Calculated properties

InGaZnO4 (amorphous), O atom (bonded to 2 Ga and 1 Zn; 3.54 Å from the defect) at interstitial H (charge -1; as a hydroxyl; nearest metals Ga at 2.5 Å, Ga at 2.5 Å, Zn at 2.6 Å, Zn at 3.0 Å and In at 3.3 Å) by r2SCAN meta-GGA (remark: not checked against measurements; a learned potential made the glass; it may ionize in a larger cell; metals trap two of the electrons, and in HSE06 such forms are almost never as stable as charge +1; includes a lasting rearrangement of the glass; without the cell's charged background, about 0.2 eV higher per unit of positive charge; with the core hole its sign may differ) → initial-state chemical shift of the O 1s binding energy from its mean in the defect-free film 0.07 eV, initial-state contribution to the O 1s binding energy shift, referenced to the same atom with no defect present -0.36 eV